Calculated properties

- WTi3C4 in R-3m, vanadium dopant on a Ti site (site 1 of 2), dopant: V, 8.33%: DFT-PBEsol density of states within about 0.4 eV of the Fermi level 0.321 states/eV per atom
- ordered In0.5Ga0.5N in R-3m: DFT-PBE volume 11 Å³/atom
- (11-20) Pb3C2Ge surface in P3m1, thickness t = 5.9 Å: WC ionization potential 4.0 eV
- PdPt3S4 in Fmmm, neutral S-site vacancy (V(S)), 24-atom supercell, elemental reference states: PET-OMAD-S (machine-learned potential) formation energy 3.8 eV